Calculated properties

r²SCAN+U gives MnNb3O24P6 in P1, no. 1 a 3d-projected electron count per Mn site in the occupied bands of 4.8, a mean energy of the filled manganese 3d states measured from the valence band edge of -3.69 eV, a 4d-projected electron count per Nb site in the occupied bands of 2.5, a mean energy of the filled niobium 4d states measured from the valence band edge of -5.71 eV, a 3p-projected electron count per P site in the occupied bands of 1.0 and a mean energy of the filled phosphorus 3p states measured from the valence band edge of -6.21 eV.
DFT (r2SCAN) predicts that K2Cm2Ti3O10 in I4/mmm, no. 139 has a ΔEf of -3.20 eV atom⁻¹.
DFT (r2SCAN) gives Zr2Pt2In in P4/mbm a NN Zr–Pt separation of 2.75 angstrom and a NN Pt–In separation of 2.97 angstrom.
r²SCAN+rVV10 gives Cr2H24I3N9 in P63/mmc, no. 194 a 5p-projected electron count per I site in the occupied bands of 5.7 and a mean energy of the filled iodine 5p states measured from the valence band edge of -0.94 eV.
DFT (r2SCAN) predicts that FHoO4S in Pnma, no. 62 has an electron effective mass m* of 1.40 mₑ.
DFT (r2SCAN) gives La4Zn2GaAl in R-3m an EFG Vzz (Zn) of 0.00 ×10²¹ V/m², an EFG Vzz (Ga) of 0.21 ×10²¹ V/m², an asymmetry parameter of the electric field gradient at Ga of 0.00, a Ga quadrupolar coupling constant CQ (absolute value) of 0.879 MHz, a highest Ga NQR frequency of 0.439 MHz and an EFG Vzz (Al) of -0.09 ×10²¹ V/m².
r²SCAN+rVV10 gives AsBr2K5S4 in Amm2, no. 38 a conduction-band density-of-states effective mass of 2.3 mₑ, a conduction band effective density of states Nc at 300 K of 8.9e+19 cm⁻³, an energy distance from the lowest conduction band to the next of 1.78 eV, an effective mass of holes of 2.7 mₑ, a hole density-of-states effective mass of 3.9 mₑ and an effective density of states in the valence band at 300 K of 1.9e+20 cm⁻³.
DFT (r2SCAN) predicts that SrPb2PuO6 in C2/m has a Pu-projected spin moment magnitude from a calculation with spin-orbit coupling of 1.68 μB and a net spin magnetic moment including spin–orbit interaction of 1.87 μB per formula unit.
DFT (r2SCAN) predicts that Ag4Ga5In2 in Immm, no. 71 has an interband contribution to ε2 at 3 eV of 8.4 and an interband contribution to ε2 at 5 eV of 2.7.
r²SCAN + SOC gives Be2GeO4 in R-3, no. 148 a r2SCAN gap with SOC of 4.96 eV.
DFT (r2SCAN) gives Cu2Sc2Sn in P4/mbm, no. 127 a Drude plasma energy ħΩ_p of 3.91 eV, a vF,rms of 5.14 ×10⁵ m/s, a product of resistivity and mean free path of 17.8 ×10⁻¹⁶ Ω m², an ωp,min of 2.38 eV, a maximum plasma frequency of 5.88 eV and a ρλ along the most favorable axis of 7.96 ×10⁻¹⁶ Ω m².
DFT (r2SCAN) predicts that Ti6IrCu in I4/mmm has an average net Bader charge per Ti atom of 0.53 e, an average net Bader charge per Ir atom of -2.26 e and an average net Bader charge per Cu atom of -0.90 e.
DFT (r2SCAN) predicts that CuRhSe4 in C2/m has a ρ × λ (worst axis) of 47.8 ×10⁻¹⁶ Ω m².
DFT (r2SCAN) predicts that Co2In5Sc2Zr2 in P2/m, no. 10 has an average Bader volume per Sc atom of 12.1 Å^3, an average Bader volume per Zr atom of 15.6 Å^3, an average Bader volume per Co atom of 17.9 Å^3 and an average Bader volume per In atom of 26.5 Å^3.
r²SCAN+U shifted to the HSE06 gap gives Ca2Fe7O11 in C2/m a calculated blueshift of the absorption onset from the bandgap of 1.03 eV, a lowest photon energy with direct absorption coefficient α_dir ≥ 10 μm⁻¹ of 2.95 eV, a direct-transition absorption coefficient α(589 nm) of 0.34 per μm and a η_max of an ideal 0.5 μm thick solar cell (direct transitions only) of 7.0 %.
r²SCAN+rVV10 gives Ba6Br2IN3 in P-3m1, no. 164 a NN Ba–N separation of 2.79 angstrom, a NN Ba–Br separation of 3.43 angstrom and a NN Ba–I separation of 3.62 angstrom.
r²SCAN+U predicts that Cl4TlU in C2/c, no. 15 has an effective mass of holes in the c direction of 0.17 mₑ, a mh* (∥ b) of 17 mₑ and a hole effective mass along a* of 38 mₑ.
DFT (r2SCAN) predicts that MnPt6Y in P4/mmm, no. 123 has a 4d-projected local density of states at the Fermi level per eV per yttrium atom of 0.30, a 3d-projected local density of states at the Fermi level per eV per manganese atom of 0.26 and a 5d-projected local density of states at the Fermi level per eV per platinum atom of 0.87.
DFT (r2SCAN) gives Hf4N3Si in P63/mmc, no. 194 an electronic density of states at the Fermi level N(EF) of 0.35 per eV per atom.
r²SCAN+rVV10 gives CdTe in P63/m, no. 176 an EFG Vzz (Cd) of -3.59 ×10²¹ V/m², an asymmetry parameter of the electric field gradient at Cd of 0.79, an EFG Vzz (Te) of -10.4 ×10²¹ V/m² and an asymmetry parameter of the electric field gradient at Te of 0.85.
r²SCAN+U predicts that La2Fe2O7 in Fd-3m has an absorption cross section per particle volume (C_abs/V) for a small sphere immersed in water, 400 to 700 nm of 12 μm²/μm³ and an absorption cross section per particle volume (C_abs/V) for a small sphere immersed in water, 700 to 1350 nm of 14 μm²/μm³.
r²SCAN+U gives double perovskite Ca2FeO6Ta a Fe-projected spin moment magnitude from a calculation with spin-orbit coupling of 4.02 μB.
r²SCAN+rVV10 shifted to the HSE06 gap gives Rb2Se3Ti in P-1, no. 2 a 589 nm refractive index along an indicatrix axis inclined at 7° to a of 2.21, a refractive index at 589 nm nearly normal to the ac plane of 2.38 and a refractive index approximately perpendicular to (001) at a wavelength of 589 nm of 2.49.
DFT (r2SCAN) predicts that AlV2 in I4/mmm, no. 139 has a dNN(V–V) of 2.51 angstrom and a NN V–Al separation of 2.72 angstrom.
DFT (r2SCAN) predicts that AgHfSc4 in P4/mmm, no. 123 has a 3d-projected local density of states at the Fermi level per eV per scandium atom of 1.17, a 5d-projected local density of states at the Fermi level per eV per hafnium atom of 1.18 and a 4d-projected local density of states at the Fermi level per eV per silver atom of 0.052.
DFT (r2SCAN) predicts that Cu5O12P2 in Pc, no. 7 has a magnetic moment per atom of 0.00 μB per atom.
r²SCAN + SOC gives F6InKNa2 in R3, no. 146 a valence-band spin-splitting energy of 6 meV and a spin splitting of the conduction band of 0.00 meV.
DFT (r2SCAN) gives FNpO4P in C2/m, no. 12 an E_hull of 0.0 meV/atom, a cohesive energy of 6.02 eV atom⁻¹, a density of 5.93 g/cc and a formation energy with SOC of -3.160 eV atom⁻¹.
DFT (r2SCAN) predicts that BaInMg2Sn in P4/nmm, no. 129 has a mean interband ε″ (800–2500 nm) of 14.
DFT (r2SCAN) predicts that MgHf2ZrIr4 in R-3m has an interband contribution to ε2 at 3 eV of 14 and an interband contribution to ε2 at 5 eV of 16.
DFT (r2SCAN) predicts that AlPt2RhSn2Y3 in Amm2, no. 38 has a ρ × λ (worst axis) of 33.4 ×10⁻¹⁶ Ω m².
DFT (r2SCAN) gives LaAuZn2In in I-4m2 a ΔEf of -0.53 eV atom⁻¹.